- C7H8S (#4): r2SCAN+D3(BJ) calculated density 1.262 g/cm3, mean distance to the closest neighbouring atom 1.137 Å, lattice constant a 5.493 Å, unit-cell edge length b 4.828 Å, cell parameter along the c axis 12.40 Å, β angle of the conventional unit cell 96.42 deg
- CmO2 (#225), -1.5% (111) biaxial strain, out-of-plane dimension fixed: r2SCAN meta-GGA (remark: doubtful) electronic DOS in a window of about ±0.2 eV centered on the Fermi energy 0.572 states/eV per atom, average electron speed at the Fermi level 2.028 10⁵ m/s, spin polarization around the Fermi energy 100 %